Calculated properties

DFT (r2SCAN) predicts that PbGe₃ (P4̄m2, #115) (at the lattice parameters of SnGe₃) has a mean density of states in a window of roughly ±0.2 eV centred on EF of 0.057 states/eV per atom.

hybrid DFT (HSE06) gives NbW₂AlN₄ (P3m1, #156) a mean density of states in a window of roughly ±0.2 eV centred on EF of 0.213 states/eV per atom.

DFT (LDA) gives CuTiSn (P6₃mc, #186) a mean density of states in a window of roughly ±0.2 eV centred on EF of 0.583 states/eV per atom.

optPBE-vdW predicts that Heusler ZrRu₂Sn has a mean density of states in a window of roughly ±0.2 eV centred on EF of 0.126 states/eV per atom.

DFT (PBEsol) gives TiW₃ (Fm3̄m, #225) a mean density of states in a window of roughly ±0.2 eV centred on EF of 0.775 states/eV per atom, an average band velocity magnitude at EF of 5.901 10⁵ m/s, a polycrystalline shear modulus in the Voigt-Reuss-Hill approximation of 93.79 GPa, a VRH Young's modulus of 251.9 GPa, a second-order elastic constant C11 of 406.4 GPa and a second-order elastic constant C12 of 197.3 GPa.

r2SCAN+rVV10+SOC predicts that Mo4W5 (P-3m1) (+1.5% shear strain between [1-100] and [0001]) has a mean density of states in a window of roughly ±0.2 eV centred on EF of 0.468 states/eV per atom, a strain energy of 1.654 meV atom⁻¹ and a τ of 2.293 GPa.

DFT (r2SCAN) predicts that TiPtGe (P-6m2) has a mean density of states in a window of roughly ±0.2 eV centred on EF of 0.431 states/eV per atom, an average band velocity magnitude at EF of 3.096 10⁵ m/s, a Drude plasma energy ħω_p averaged over directions of 2.803 eV, a free-carrier plasma energy in the ab plane of 2.409 eV, a ħω_p,c of 3.459 eV and a directionally averaged resistivity–mean free path product of 22.59 10⁻¹⁶ Ω m².

hybrid DFT (HSE06) gives CsCl-type IrAl ((110) plane strained biaxially by +1.5%) a mean density of states in a window of roughly ±0.2 eV centred on EF of 0.156 states/eV per atom, a strain energy of 8.845 meV atom⁻¹ and an average in-plane stress (tensile positive) of 6.813 GPa.

WC gives Sc₂ZrIn (Pmmm, #47) (remark: doubtful: the average over energy may be far from the value at the Fermi level itself, and can even change the other way) a mean density of states in a window of roughly ±0.2 eV centred on EF of 1.144 states/eV per atom.

AM05 predicts that TaWMo₂As₄ (Pmm2, #25) (at the lattice parameters of TaWMo₂P₄) has a mean density of states in a window of roughly ±0.2 eV centred on EF of 0.453 states/eV per atom.

DFT (r2SCAN) gives ScZn₂ (P3̄m1, #164) a mean density of states in a window of roughly ±0.2 eV centred on EF of 0.518 states/eV per atom, a Drude plasma energy ħω_p averaged over directions of 4.572 eV, a free-carrier plasma energy in the ab plane of 4.198 eV, a ħω_p,c of 5.242 eV, a directionally averaged resistivity–mean free path product of 12.48 10⁻¹⁶ Ω m² and a ρλ figure of merit for basal-plane transport of 14.26 10⁻¹⁶ Ω m².

DFT (r2SCAN) gives MgY4Zn2Al (R-3m) a mean density of states in a window of roughly ±0.2 eV centred on EF of 0.849 states/eV per atom.

DFT (LDA) predicts that AgLa3Y2 (P4/mmm) has a mean density of states in a window of roughly ±0.2 eV centred on EF of 1.500 states/eV per atom.

LAK gives Ti₃InB (Pm3̄m, #221) a mean density of states in a window of roughly ±0.2 eV centred on EF of 0.641 states/eV per atom.

DFT (PBEsol) predicts that B19 TiAu martensite ((001) plane strained biaxially by +1.5%, remaining dimensions unchanged) (remark: doubtful: the average over energy may be far from the value at the Fermi level itself, and can even change the other way) has a mean density of states in a window of roughly ±0.2 eV centred on EF of 1.021 states/eV per atom.

MS-B86bl predicts that CdAl₅ (P1̄, #2) (remark: doubtful: the cells may differ in a second way, such as a distortion that only some of them made, so their differences needn't come from the stated change) has a mean density of states in a window of roughly ±0.2 eV centred on EF of 0.340 states/eV per atom.

DFT (PBEsol) gives GdZn₂Al₂ (I4/mmm, #139) a mean density of states in a window of roughly ±0.2 eV centred on EF of 0.297 states/eV per atom, a near-EF spin polarization of -25.25 %, a polycrystalline shear modulus in the Voigt-Reuss-Hill approximation of 54.92 GPa, a VRH Young's modulus of 135.9 GPa, a second-order elastic constant C11 of 146.4 GPa and a second-order elastic constant C12 of 43.54 GPa.

vdW-DF-C09 predicts that CaAu₃B (P6̄m2, #187) has a mean density of states in a window of roughly ±0.2 eV centred on EF of 0.373 states/eV per atom.

DFT (PBEsol) gives MoP (P6̄m2, #187) a mean density of states in a window of roughly ±0.2 eV centred on EF of 0.387 states/eV per atom and an average band velocity magnitude at EF of 6.276 10⁵ m/s.

LDA (VWN) predicts that ZrPt₄Sn (F4̄3m, #216) (at the lattice parameters of ZrNi₄Sn) has a mean density of states in a window of roughly ±0.2 eV centred on EF of 0.303 states/eV per atom.

WC gives ScTaIr₂ (Pm, #6) a mean density of states in a window of roughly ±0.2 eV centred on EF of 0.569 states/eV per atom and an average band velocity magnitude at EF of 4.607 10⁵ m/s.

DFT (PBEsol) predicts that Cd3IrAu2 (P4/mmm) (remark: doubtful: it relaxed to a cell whose proportions differ from the given one's by over 8%) has a mean density of states in a window of roughly ±0.2 eV centred on EF of 0.405 states/eV per atom, a polycrystalline shear modulus in the Voigt-Reuss-Hill approximation of 29.93 GPa, a VRH Young's modulus of 83.71 GPa, a second-order elastic constant C11 of 177.8 GPa, a second-order elastic constant C12 of 97.49 GPa and a second-order elastic constant C13 of 133.2 GPa.

TASK predicts that Mo (Im-3m) has a mean density of states in a window of roughly ±0.2 eV centred on EF of 0.552 states/eV per atom and an average band velocity magnitude at EF of 8.715 10⁵ m/s.

TPSS gives V4InGeN2 (P-6m2) a mean density of states in a window of roughly ±0.2 eV centred on EF of 0.819 states/eV per atom.